Computed values

Task: estimate the r2SCAN, against HSE06's band edges result for oxygen replacing nitrogen in CaAlTiN3 (Cc, #9).
Answer: donor energy level below the bottom of the conduction band 0.70 eV and depth of the defect's deepest level from the nearer band edge 0.70 eV